{"formula": "Ag2ZnSiS4", "sg": "Pmn21", "xc": "DFT-r2SCAN", "calculated widest gap near the Fermi level [eV]": 1.851, "calculated gap between filled and empty levels [eV]": 1.851, "expt.": "Ag2ZnSiS4 (monoclinic, Pc): band gap 3.28 eV (direct)"}
{"formula": "MgPt6Al", "sg": "P4/mmm, no. 123", "case": "neutral vacancy on the Al sublattice (V_Al), 32-atom host supercell", "xc": "DFT-HSE06", "density of states within about 0.4 eV of the Fermi level [states/eV per atom]": 0.587}